| formula | space group | system | theory | remark | result |
|---|---|---|---|---|---|
| barium iridium copper oxide Ba2IrCuO6 | I4/m | (100) in-plane biaxial strain of +3% | HSE03 | doubtful | total magnetic moment per atom 0.40 Bohr magnetons per atom |
| CrAs2Se6 | R3 | - | r2SCAN+rVV10 | - | density of states N(E) averaged over approximately EF ± 0.2 eV 0.582 states/eV per atom; spin polarization around the Fermi energy 69.97 %; highest spin magnetic moment among all atomic sites 2.946 μB |
| TiPt8 intermetallic | I4/mmm | uniaxial [001] strain of +0.5% | PET-OMat-S (machine-learned potential) | - | strain-induced change in total energy 0.164 meV/atom; σ (uniaxial, tension positive) 0.666 GPa |
| V2Ru3Ir3 | R-3m | - | PBEsol+SOC | - | density of states N(E) averaged over approximately EF ± 0.2 eV 0.786 states/eV per atom |
| Li2Ta2SeTe3 | P3m1 | - | DFT (LDA) | - | atomic volume 20.3 Å³/atom |
| C12H8N2Te4 | P-1 | - | r2SCAN+rVV10 | - | calculated band gap 0.00 eV |
| Mn3Pd4In intermetallic | I4/mmm | - | DFT-r2SCAN | not the ground state | density of states N(E) averaged over approximately EF ± 0.2 eV 0.323 states/eV per atom; spin polarization around the Fermi energy -4.16 %; highest spin magnetic moment among all atomic sites 4.200 μB |
| ordered Si0.5Sn0.5 | F-43m | (111) in-plane biaxial strain of +0.75% | DFT-r2SCAN | - | electron effective mass 0.14 m₀ |